Within r2SCAN meta-GGA, tetragonal NbNi9Si2 (space group P4/mmm, No. 123) is found to have a colour CIELAB (L*) of 83, a colour CIELAB (a*) of 0.00, a colour CIELAB (b*) of 3 and a colour CIELAB (C*) of 3.
orthorhombic Sr3Au2Al3 (space group Cmcm, No. 63) was studied in r2SCAN meta-GGA, where its resistivity times mean free path along worst axis equals 39.2 ×10⁻¹⁶ Ω m².
La3CoIn (space group P1) was studied in r2SCAN meta-GGA, where its mean Bader basin volume (La) equals 29.1 Å³, its mean Bader basin volume (Co) equals 19.9 Å³ and its mean Bader basin volume (In) equals 37.1 Å³.
Within r2SCAN meta-GGA, hexagonal LaNi2Rh3 (space group P6/mmm, No. 191) is found to have a unscreened plasma energy of free electrons of 4.73 eV, a least unscreened plasma energy over polarisations of 4.47 eV, a lowest plasmon of 9.80 eV, a plasmonic quality −ε1/ε2 at 633 nm of 0.47, a sunlight absorbed by an opaque piece of 31 % and a daylight through a 10 nm film of 17 %.
Within r2SCAN meta-GGA, tetragonal Ba2Zn4AlSi3 (space group P-4m2, No. 115) is found to have an electrons per atom (filled shells, Ba 5p) of 6.0, a band centre from the Fermi level (filled shells, Ba 5p) of -13.28 eV, an electrons per atom (filled shells, Zn 3d) of 10, a band centre from the Fermi level (filled shells, Zn 3d) of -7.50 eV, an electrons per atom (filled shells, Al 3p) of 2.7 and a band centre from the Fermi level (filled shells, Al 3p) of -2.86 eV.
hexagonal TiNbSi (space group P-62m, No. 189) was studied in r2SCAN meta-GGA, where its field gradient Vzz (Ti) equals -1.74 ×10²¹ V/m², its field gradient's asymmetry (Ti) equals 0.34, its quadrupole coupling size (Ti) equals 10.4 MHz, its highest NQR line (Ti) equals 2.20 MHz, its field gradient Vzz (Nb) equals 2.95 ×10²¹ V/m² and its field gradient's asymmetry (Nb) equals 0.82.
Within r2SCAN meta-GGA, monoclinic KSn(CO3)(PO4) (space group P21, No. 4) is found to have an electrons per atom (filled shells, C 2p) of 1.4, a band centre from the valence band top (filled shells, C 2p) of -5.17 eV, an electrons per atom (filled shells, P 3p) of 1.1, a band centre from the valence band top (filled shells, P 3p) of -5.66 eV, an electrons per atom (filled shells, O 2p) of 4.9 and a band centre from the valence band top (filled shells, O 2p) of -3.05 eV.
tetragonal Mg6CoVO8 (space group P4/mmm, No. 123) was studied in r²SCAN+U, where its distance to the next valence band of its spin equals 0.07 eV.
monoclinic KTlMgBr4 (space group P21/m, No. 11) was studied in r²SCAN+rVV10, where its band centre from the valence band top (filled shells, Br 4p) equals -1.16 eV.
Within r²SCAN+rVV10, PbBiBr5 (space group P21/m) is found to have an energy above hull of 37 meV/atom, a cohesive energy of 2.75 eV/atom, a density of 5.99 g/cm³ and a formation energy with spin-orbit coupling of -0.786 eV/atom.
monoclinic CuZn2IrO6 (space group P21/c, No. 14) was studied in r²SCAN+U, where its field gradient Vzz (Cu) equals -9.99 ×10²¹ V/m², its field gradient's asymmetry (Cu) equals 0.07, its quadrupole coupling size (Cu) equals 53.1 MHz, its highest NQR line (Cu) equals 26.6 MHz, its field gradient Vzz (Zn) equals 3.93 ×10²¹ V/m² and its field gradient's asymmetry (Zn) equals 0.91.
Within r²SCAN+rVV10, K3TaI2Cl6 (space group C2/m) is found to have a mean Bader basin volume (K) of 23.3 Å³, a mean Bader basin volume (Ta) of 10.7 Å³, a mean Bader basin volume (I) of 60.9 Å³ and a mean Bader basin volume (Cl) of 31.6 Å³.
orthorhombic Rb2VF6 (space group Immm, No. 71) was studied in r²SCAN+U shifted to the HSE06 gap, where its refractive index at 589 nm (along a) equals 1.51, its refractive index at 589 nm (along b) equals 1.52 and its refractive index at 589 nm (along c) equals 1.50.
orthorhombic La3Zn3In2 (space group Cmcm, No. 63) was studied in r2SCAN meta-GGA, where its bulk modulus equals 53 GPa.
Within r2SCAN meta-GGA, Sr2InSn4 (space group P21/m) is found to have a nearest neighbours (In–Sn) of 2.99 Å, a nearest neighbours (Sn–Sn) of 2.99 Å and a nearest neighbours (Sr–Sn) of 3.31 Å.
tetragonal Hf5NiRu4 (space group P4/mmm, No. 123) was studied in r2SCAN meta-GGA, where its states at the Fermi level per eV per atom of its element (Hf 5d) equals 0.29, its states at the Fermi level per eV per atom of its element (Ni 3d) equals 0.34 and its states at the Fermi level per eV per atom of its element (Ru 4d) equals 0.15.
orthorhombic Cr6RuIr5 (space group Immm, No. 71) was studied in r2SCAN meta-GGA, where its states at the Fermi level per eV per atom of its element (Cr 3d) equals 1.21, its states at the Fermi level per eV per atom of its element (Ru 4d) equals 1.27 and its states at the Fermi level per eV per atom of its element (Ir 5d) equals 0.84.
orthorhombic BaNiAs2 (space group Cmcm, No. 63) was studied in r2SCAN meta-GGA, where its interband ε2 (3 eV) equals 8.6 and its interband ε2 (5 eV) equals 7.1.
rhombohedral Ag3Sc3SnSe8 (space group R-3m, No. 166) was studied in r2SCAN meta-GGA, where its shear modulus equals 19.5 GPa, its Young's modulus equals 52.6 GPa, its Poisson ratio equals 0.35, its density equals 5.72 g/cm³, its hydrostatic bulk modulus equals 56.8 GPa and its universal anisotropy index equals 1.7.
CrTa2O6 (space group P21/c) was studied in r²SCAN+U, where its quadrupole coupling size (Ta) equals 881 MHz and its highest NQR line (Ta) equals 187 MHz.
Within HSE06 hybrid DFT, cubic Ba4AgBi3O12 (space group Im-3m, No. 229) is found to have a calculated band gap of 0.00 eV.
Within r2SCAN meta-GGA, tetragonal YNiIrGe2 (space group P4/nmm, No. 129) is found to have an electrons per atom (filled shells, Y 4d) of 2.1, a band centre from the Fermi level (filled shells, Y 4d) of -2.99 eV, an electrons per atom (filled shells, Ni 3d) of 8.9, a band centre from the Fermi level (filled shells, Ni 3d) of -2.39 eV, an electrons per atom (filled shells, Ir 5d) of 8.1 and a band centre from the Fermi level (filled shells, Ir 5d) of -3.19 eV.
Within r2SCAN meta-GGA, trigonal Sr3Mn2Cu2As4 (space group P-3m1, No. 164) is found to have an electrons per atom (filled shells, As 4p) of 4.7 and a band centre from the valence band top (filled shells, As 4p) of -3.16 eV.
Within r2SCAN meta-GGA, tetragonal ZrNiRhZn (space group I-4m2, No. 119) is found to have a shear modulus of 59.2 GPa, a Young's modulus of 160 GPa, a Poisson ratio of 0.35, a density of 9.01 g/cm³, a hydrostatic bulk modulus of 173 GPa and a universal anisotropy index of 1.3.
Within r2SCAN meta-GGA, Mn3Al2Si3 (space group P-1) is found to have a plasma frequency of 1.36 eV, a rms Fermi velocity of 1.72 ×10⁵ m/s, a resistivity times mean free path of 49.5 ×10⁻¹⁶ Ω m², a lowest plasma frequency of 0.98 eV, a highest plasma frequency of 1.66 eV and a resistivity times mean free path along best axis of 35.5 ×10⁻¹⁶ Ω m².
SrAu4In2Al (space group R-3m) was studied in r2SCAN meta-GGA, where its nearest neighbours (Au–In) equals 2.71 Å, its nearest neighbours (Au–Al) equals 2.73 Å and its nearest neighbours (Sr–Au) equals 3.35 Å.
monoclinic CsHSO4 was studied in r²SCAN shifted to the HSE06 gap, where its refractive index at long wavelengths equals 1.53, its electronic permittivity equals 2.35, its refractive index at 589 nm equals 1.54, its birefringence at long wavelengths equals 0.016, its birefringence at 589 nm equals 0.017 and its Abbe number equals 81.
monoclinic C4H8Cl2CoO2 (space group C2/c, No. 15) was studied in r²SCAN+rVV10, where its gap slope with pressure equals -29.1 meV/GPa, its calculated gap slope with log volume equals 0.50 eV, its calculated least direct gap slope with log volume equals 0.50 eV, its log moment slope with log volume equals -0.01 and its hydrostatic bulk modulus equals 17.2 GPa.
Within r²SCAN+rVV10, monoclinic InBi4 (space group C2/m, No. 12) is found to have a resistivity times mean free path along worst axis of 26.3 ×10⁻¹⁶ Ω m².
Within r2SCAN meta-GGA, Dion–Jacobson layered perovskite RbSr2Ta3O10 is found to have a volume of 14.7 Å³/atom.
Within r²SCAN shifted to the HSE06 gap, monoclinic Ba2ScV3O11 (space group P21/c, No. 14) is found to have an onset of direct absorption at 1 per μm of 4.87 eV, a calculated onset above band gap of 0.06 eV, an onset of direct absorption at 10 per μm of 5.19 eV, a direct absorption at 589 nm of 0.00 per μm and an efficiency of an ideal solar cell 0.5 μm thick by direct absorption of 0.0 %.
Within r2SCAN meta-GGA, orthorhombic MgPd5Si2 (space group Immm, No. 71) is found to have a plasma frequency of 4.19 eV, a rms Fermi velocity of 5.87 ×10⁵ m/s, a resistivity times mean free path of 18.5 ×10⁻¹⁶ Ω m², a lowest plasma frequency of 3.51 eV, a highest plasma frequency of 5.29 eV and a resistivity times mean free path along best axis of 13.6 ×10⁻¹⁶ Ω m².